Q: What does transition-state theory on RPBE//r2SCAN+rVV10 give for the reaction Si2H6(g) + H* → SiH3* + SiH4(g) (exchange with a surface group; the two bonds swap partners) at a surface Ge atom on hydrogen-passivated germanium (001) surface with 2×1 periodicity (2.56 nm² cell) (remark: not checked against measurements)?
A: The log10 of the rate of crossing the barrier in s⁻¹ (from the gas at 1 Torr, per free site, 300 °C) is -19.1, the log10 of the rate of crossing the barrier in s⁻¹ (from the gas at 1 Torr, per free site, 400 °C) is -15.8 and the log10 of the rate of crossing the barrier in s⁻¹ (from the gas at 1 Torr, per free site, 500 °C) is -13.3.

Q: What does transition-state theory on rev-vdW-DF2//r2SCAN+rVV10 give for the etch step (*Si)2(*SiBr)SiBr + HBr(g) → (*Si)(*SiBr)SiBr2 + *SiH (HBr breaking the Si-Si back bond) on (2×1)-reconstructed Si(100) carrying one Br on every dimer atom (1.18 nm² cell) (remark: r2SCAN+rVV10 missed its lab check on barriers; a higher saddle may lie on the way; other bonds change too)?
A: The log10 of the rate of crossing the barrier in s⁻¹ (from the gas at 1 Torr, per free site, 25 °C) is -29.3, the log10 of the rate of crossing the barrier in s⁻¹ (from the gas at 1 Torr, per free site, 250 °C) is -15.6, the log10 of the rate of crossing the barrier in s⁻¹ (from the gas at 1 Torr, per free site, 600 °C) is -8.2, the log10 of the rate constant of crossing the barrier in s⁻¹ (from the adsorbed state, 25 °C) is -22.6 and the log10 of the rate constant of crossing the barrier in s⁻¹ (from the adsorbed state, 250 °C) is -8.0.

Task: estimate the transition-state theory on RPBE//r2SCAN+rVV10 result for the etch step (*C)2SiH2 + H(g) → (*C)SiH3 + *C• (H• breaking the Si-C back bond, from the Si side; once the site has reacted with 1 H2) on H-terminated 4H-SiC(0001) (one H per surface Si atom) (0.98 nm² cell) (remark: r2SCAN+rVV10 missed its lab check on barriers; a lower path may exist; on the hexagonally stacked one of this polytype's two terraces; semilocal DFT tends to lower or remove radicals' barriers).
Answer: log10 of the rate of crossing the barrier in s⁻¹ (from the gas at 1 Torr, per free site, 25 °C) 1.0, log10 of the rate of crossing the barrier in s⁻¹ (from the gas at 1 Torr, per free site, 250 °C) 2.8 and log10 of the rate of crossing the barrier in s⁻¹ (from the gas at 1 Torr, per free site, 600 °C) 3.9

Q: What does transition-state theory on r2SCAN+rVV10 give for the reaction O-W(NtBu)2(NMe2)* + H2O → O-W(NtBu)2(OH)* + HNMe2 (co-reactant's ligand exchange; following O-H* + W(NtBu)2(NMe2)2 → O-W(NtBu)2(NMe2)* + HNMe2; the grafted W is bonded to one O of the surface) on low-cristobalite SiO2(101) with 4.9 single silanol groups per square nanometre (1.63 nm² cell) (remark: this method missed its lab check on barriers; the products lie above the transition state)?
A: The log10 of the rate of crossing the barrier in s⁻¹ (from the gas at 1 Torr, per free site, 100 °C) is 4.2, the log10 of the rate of crossing the barrier in s⁻¹ (from the gas at 1 Torr, per free site, 200 °C) is 3.5, the log10 of the rate of crossing the barrier in s⁻¹ (from the gas at 1 Torr, per free site, 300 °C) is 3.1, the log10 of the rate of crossing the barrier in s⁻¹ (from the gas at 1 Torr, per free site, 400 °C) is 2.8, the log10 of the rate constant of crossing the barrier in s⁻¹ (from the adsorbed state, 100 °C) is 5.7 and the log10 of the rate constant of crossing the barrier in s⁻¹ (from the adsorbed state, 200 °C) is 7.0.

Q: What does transition-state theory on rev-vdW-DF2//r2SCAN+rVV10 give for the reaction Si2H6(g) + Cl* → SiH3* + SiH3Cl(g) (exchange with a surface group; the two bonds swap partners) at a surface Ge atom next to Si on chlorine-passivated silicon (001) surface with 2×1 periodicity (2.36 nm² cell) (remark: not checked against measurements)?
A: The log10 of the rate of crossing the barrier in s⁻¹ (from the gas at 1 Torr, per free site, 400 °C) is -12.6, the log10 of the rate of crossing the barrier in s⁻¹ (from the gas at 1 Torr, per free site, 600 °C) is -9.4, the log10 of the rate of crossing the barrier in s⁻¹ (from the gas at 1 Torr, per free site, 800 °C) is -7.3, the log10 of the rate of crossing the barrier in s⁻¹ (from the gas at 1 Torr, per free site, 1000 °C) is -5.8 and the log10 of the rate constant of crossing the barrier in s⁻¹ (from the adsorbed state, 400 °C) is -4.2.

Task: estimate the transition-state theory on r2SCAN+rVV10 result for the reaction PH3(g) → PH2* + H* (dissociative adsorption; PH2 goes to the Ga atom and H to the As atom) at a threefold atom at the trench's edge and the dimer atom that it bears (bare Ga and bare As) on bare GaAs(001)-β2(2×4) (2.55 nm² cell) (remark: this method missed its lab check on barriers).
Answer: log10 of the rate of crossing the barrier in s⁻¹ (from the gas at 1 Torr, per free site, 400 °C) -0.5, log10 of the rate of crossing the barrier in s⁻¹ (from the gas at 1 Torr, per free site, 550 °C) 0.1, log10 of the rate of crossing the barrier in s⁻¹ (from the gas at 1 Torr, per free site, 700 °C) 0.5, log10 of the rate constant of crossing the barrier in s⁻¹ (from the adsorbed state, 400 °C) 4.0, log10 of the rate constant of crossing the barrier in s⁻¹ (from the adsorbed state, 550 °C) 5.5 and log10 of the rate constant of crossing the barrier in s⁻¹ (from the adsorbed state, 700 °C) 6.6

Q: What does transition-state theory on r2SCAN+rVV10 give for the reaction SiH2Cl2(g) → SiH2Cl* + Cl* (dissociative adsorption) at the two atoms of one dimer (bare Si and bare Si) on otherwise H-covered Si(001)-2×1, with one Sn atom in the nearest like top site that isn't bonded to the site (2.36 nm² cell) (remark: this method missed its lab check on barriers)?
A: The log10 of the rate of crossing the barrier in s⁻¹ (from the gas at 1 Torr, per free site, 400 °C) is 3.2, the log10 of the rate of crossing the barrier in s⁻¹ (from the gas at 1 Torr, per free site, 600 °C) is 2.8, the log10 of the rate of crossing the barrier in s⁻¹ (from the gas at 1 Torr, per free site, 800 °C) is 2.6, the log10 of the rate of crossing the barrier in s⁻¹ (from the gas at 1 Torr, per free site, 1000 °C) is 2.5, the log10 of the rate constant of crossing the barrier in s⁻¹ (from the adsorbed state, 400 °C) is 11.5 and the log10 of the rate constant of crossing the barrier in s⁻¹ (from the adsorbed state, 600 °C) is 11.5.

Task: estimate the transition-state theory on RPBE//r2SCAN+rVV10 result for the etch step *In + *OH + HBr(g) → *In-Br + H2O(g) (HBr turning OH into H2O, with its Br going to In; once the site has reacted with 1 HBr) on amorphous InGaZnO4 at zero adsorbate coverage (1.16 nm² cell) (remark: not checked against measurements; one patch of a glass that a learned potential made; the reference surface relaxed to a lower form).
Answer: log10 of the rate of crossing the barrier in s⁻¹ (from the gas at 1 Torr, per free site, 25 °C) -0.3, log10 of the rate of crossing the barrier in s⁻¹ (from the gas at 1 Torr, per free site, 250 °C) 0.7, log10 of the rate of crossing the barrier in s⁻¹ (from the gas at 1 Torr, per free site, 600 °C) 1.4 and log10 of the rate constant of crossing the barrier in s⁻¹ (from the adsorbed state, 25 °C) 7.6

Task: estimate the transition-state theory on HSE06-D3(BJ)//r2SCAN+rVV10 result for the etch step *Al + *OH + HCl(g) → *Al-Cl + H2O(g) (HCl turning OH into H2O; once the site has reacted with 1 HCl) on bare α-Al2O3(0001) (1.37 nm² cell) (remark: not checked against measurements; a barrierless path may exist; the barrier may be largely the molecule's release from another site; the products lie above the transition state).
Answer: log10 of the rate of crossing the barrier in s⁻¹ (from the gas at 1 Torr, per free site, 250 °C) 4.4, log10 of the rate of crossing the barrier in s⁻¹ (from the gas at 1 Torr, per free site, 600 °C) 3.5, log10 of the rate constant of crossing the barrier in s⁻¹ (from the adsorbed state, 25 °C) 1.2, log10 of the rate constant of crossing the barrier in s⁻¹ (from the adsorbed state, 250 °C) 6.0 and log10 of the rate constant of crossing the barrier in s⁻¹ (from the adsorbed state, 600 °C) 8.5

Task: estimate the transition-state theory on ωB97M-V//r2SCAN+rVV10 result for the etch step CF4(g) → CF3 (on 1 Hf and 1 O) + F (on 2 Hf) (CF4 breaking its C-F bond) on clean (001) facet of m-HfO2 (1.06 nm² cell) (remark: not checked against measurements; the surface is metastable, as it has a lower form).
Answer: log10 of the rate of crossing the barrier in s⁻¹ (from the gas at 1 Torr, per free site, 25 °C) -21.8, log10 of the rate of crossing the barrier in s⁻¹ (from the gas at 1 Torr, per free site, 250 °C) -11.6, log10 of the rate of crossing the barrier in s⁻¹ (from the gas at 1 Torr, per free site, 600 °C) -6.0, log10 of the rate constant of crossing the barrier in s⁻¹ (from the adsorbed state, 25 °C) -16.8, log10 of the rate constant of crossing the barrier in s⁻¹ (from the adsorbed state, 250 °C) -4.4 and log10 of the rate constant of crossing the barrier in s⁻¹ (from the adsorbed state, 600 °C) 2.2

Task: estimate the transition-state theory on r2SCAN+rVV10 result for the reaction Ge2H6(g) → GeH3* + GeH3* (dissociative adsorption) at the two atoms of one dimer (bare Si and bare Si) on H-covered silicon (001) surface with 2×1 periodicity, apart from the reaction site, containing one subsurface P atom just under the reaction site (2.36 nm² cell) (remark: this method missed its lab check on barriers; a lower path may exist).
Answer: log10 of the rate of crossing the barrier in s⁻¹ (from the gas at 1 Torr, per free site, 400 °C) 0.3, log10 of the rate of crossing the barrier in s⁻¹ (from the gas at 1 Torr, per free site, 600 °C) 0.8, log10 of the rate of crossing the barrier in s⁻¹ (from the gas at 1 Torr, per free site, 800 °C) 1.1, log10 of the rate of crossing the barrier in s⁻¹ (from the gas at 1 Torr, per free site, 1000 °C) 1.4, log10 of the rate constant of crossing the barrier in s⁻¹ (from the adsorbed state, 400 °C) 8.3 and log10 of the rate constant of crossing the barrier in s⁻¹ (from the adsorbed state, 600 °C) 9.3

Task: estimate the transition-state theory on HSE06-D3(BJ)//r2SCAN+rVV10 result for the etch step HBr(g) → Br (on 1 Ga) + H (on 1 O) (HBr splitting its H-Br bond, starting over Ga and O) on fluorinated β-Ga2O3(010), with 2.9 terminal F and 8.7 bridging F per nm² (1.37 nm² cell) (remark: not checked against measurements; the surface is metastable, as it has a lower form).
Answer: log10 of the rate of crossing the barrier in s⁻¹ (from the gas at 1 Torr, per free site, 250 °C) 3.8, log10 of the rate of crossing the barrier in s⁻¹ (from the gas at 1 Torr, per free site, 600 °C) 3.3, log10 of the rate constant of crossing the barrier in s⁻¹ (from the adsorbed state, 25 °C) 4.6, log10 of the rate constant of crossing the barrier in s⁻¹ (from the adsorbed state, 250 °C) 8.0 and log10 of the rate constant of crossing the barrier in s⁻¹ (from the adsorbed state, 600 °C) 9.9

Q: What does transition-state theory on ωB97M-V//r2SCAN+rVV10 give for the ligand transfer F* + BCl3 → Cl* + BFCl2, which hands Cl to a top Zr atom (originally bonded to 5 F and 3 O; already with 2 Cl in place of as many F) on F-terminated m-ZrO2(-111) (18.0 F nm⁻²) (1.33 nm² cell) (remark: r2SCAN+rVV10 missed its lab check on barriers; a surface atom is also pulled from its site; the starting surface has a lower form; the surface is metastable, as it has a lower form)?
A: The log10 of the rate of crossing the barrier in s⁻¹ (from the gas at 1 Torr, per free site, 150 °C) is -5.2, the log10 of the rate of crossing the barrier in s⁻¹ (from the gas at 1 Torr, per free site, 250 °C) is -4.0, the log10 of the rate of crossing the barrier in s⁻¹ (from the gas at 1 Torr, per free site, 350 °C) is -3.3, the log10 of the rate constant of crossing the barrier in s⁻¹ (from the adsorbed state, 150 °C) is -0.2, the log10 of the rate constant of crossing the barrier in s⁻¹ (from the adsorbed state, 250 °C) is 1.9 and the log10 of the rate constant of crossing the barrier in s⁻¹ (from the adsorbed state, 350 °C) is 3.4.

Q: What does transition-state theory on r2SCAN+rVV10 give for the reaction PH3(g) → PH2* + H* (dissociative adsorption; PH2 goes to the Ge atom and H to the Sn atom) at neighbouring atoms of two dimers in one row (bare Ge and bare Sn) on clean Ge(001) 2×1 (2.56 nm² cell) (remark: this method missed its lab check on barriers)?
A: The log10 of the rate of crossing the barrier in s⁻¹ (from the gas at 1 Torr, per free site, 300 °C) is 3.8, the log10 of the rate of crossing the barrier in s⁻¹ (from the gas at 1 Torr, per free site, 400 °C) is 3.6, the log10 of the rate of crossing the barrier in s⁻¹ (from the gas at 1 Torr, per free site, 500 °C) is 3.4, the log10 of the rate constant of crossing the barrier in s⁻¹ (from the adsorbed state, 300 °C) is 6.0, the log10 of the rate constant of crossing the barrier in s⁻¹ (from the adsorbed state, 400 °C) is 6.9 and the log10 of the rate constant of crossing the barrier in s⁻¹ (from the adsorbed state, 500 °C) is 7.6.

Q: What does transition-state theory on RPBE//r2SCAN+rVV10 give for the reaction AsH3(g) → AsH2* + H* (dissociative adsorption) at the two atoms of one dimer (bare Si and bare Si) on clean Si(001)-2×1, with one Ga atom just under the site (2.36 nm² cell) (remark: r2SCAN+rVV10 missed its lab check on barriers)?
A: The log10 of the rate of crossing the barrier in s⁻¹ (from the gas at 1 Torr, per free site, 400 °C) is 1.1, the log10 of the rate of crossing the barrier in s⁻¹ (from the gas at 1 Torr, per free site, 600 °C) is 1.4, the log10 of the rate of crossing the barrier in s⁻¹ (from the gas at 1 Torr, per free site, 800 °C) is 1.7 and the log10 of the rate of crossing the barrier in s⁻¹ (from the gas at 1 Torr, per free site, 1000 °C) is 1.9.

Q: What does transition-state theory on rev-vdW-DF2//r2SCAN+rVV10 give for the etch step *NH + HBr(g) → Br (on 1 Ti) + *NH-H (HBr splitting its H-Br bond; once the site has reacted with 1 HBr) on clean TiN(100) (1.16 nm² cell) (remark: not checked against measurements)?
A: The log10 of the rate of crossing the barrier in s⁻¹ (from the gas at 1 Torr, per free site, 250 °C) is 3.5, the log10 of the rate of crossing the barrier in s⁻¹ (from the gas at 1 Torr, per free site, 600 °C) is 3.3, the log10 of the rate constant of crossing the barrier in s⁻¹ (from the adsorbed state, 25 °C) is 3.5, the log10 of the rate constant of crossing the barrier in s⁻¹ (from the adsorbed state, 250 °C) is 7.6 and the log10 of the rate constant of crossing the barrier in s⁻¹ (from the adsorbed state, 600 °C) is 9.8.

Task: estimate the transition-state theory on HSE06-D3(BJ)//r2SCAN+rVV10 result for the reaction N-SiH2I* + NH2 → N-SiHI* + NH3 (hydrogen abstraction by a radical; following N-H* + SiH2I2 → N-SiH2I* + HI; the grafted Si is bonded to one NH of the surface) on β-Si3N4(0001) with 6.0 NH2 and 6.0 NH per nm² (1.50 nm² cell) (remark: not checked against measurements).
Answer: log10 of the rate of crossing the barrier in s⁻¹ (from the gas at 1 Torr, per free site, 100 °C) 4.7, log10 of the rate of crossing the barrier in s⁻¹ (from the gas at 1 Torr, per free site, 200 °C) 4.4, log10 of the rate of crossing the barrier in s⁻¹ (from the gas at 1 Torr, per free site, 300 °C) 4.3, log10 of the rate of crossing the barrier in s⁻¹ (from the gas at 1 Torr, per free site, 400 °C) 4.2, log10 of the rate constant of crossing the barrier in s⁻¹ (from the adsorbed state, 100 °C) 10.7 and log10 of the rate constant of crossing the barrier in s⁻¹ (from the adsorbed state, 200 °C) 10.8

Task: estimate the transition-state theory on rev-vdW-DF2//r2SCAN+rVV10 result for the ligand transfer F* + HCl → Cl* + HF, which hands Cl to a top Zr atom (originally bonded to 6 F) on β-ZrF4(100) surface (1.54 nm² cell) (remark: r2SCAN+rVV10 missed its lab check on barriers; a barrierless path may exist; the products lie above the transition state).
Answer: log10 of the rate of crossing the barrier in s⁻¹ (from the gas at 1 Torr, per free site, 150 °C) 1.7, log10 of the rate of crossing the barrier in s⁻¹ (from the gas at 1 Torr, per free site, 250 °C) 1.8, log10 of the rate of crossing the barrier in s⁻¹ (from the gas at 1 Torr, per free site, 350 °C) 1.9, log10 of the rate constant of crossing the barrier in s⁻¹ (from the adsorbed state, 150 °C) 7.1, log10 of the rate constant of crossing the barrier in s⁻¹ (from the adsorbed state, 250 °C) 8.1 and log10 of the rate constant of crossing the barrier in s⁻¹ (from the adsorbed state, 350 °C) 8.9

Task: estimate the transition-state theory on rev-vdW-DF2//r2SCAN+rVV10 result for the ligand transfer Cl* + HCOOH → HCOO* + HCl, which hands HCOO to a top Mg atom (originally bonded to 5 Cl) on MgCl2(10-14) (1.56 nm² cell) (remark: r2SCAN+rVV10 missed its lab check on barriers; a lower path may exist; the products lie above the transition state).
Answer: log10 of the rate of crossing the barrier in s⁻¹ (from the gas at 1 Torr, per free site, 150 °C) 4.1, log10 of the rate of crossing the barrier in s⁻¹ (from the gas at 1 Torr, per free site, 250 °C) 3.5, log10 of the rate of crossing the barrier in s⁻¹ (from the gas at 1 Torr, per free site, 350 °C) 3.1, log10 of the rate constant of crossing the barrier in s⁻¹ (from the adsorbed state, 150 °C) 5.1, log10 of the rate constant of crossing the barrier in s⁻¹ (from the adsorbed state, 250 °C) 6.6 and log10 of the rate constant of crossing the barrier in s⁻¹ (from the adsorbed state, 350 °C) 7.6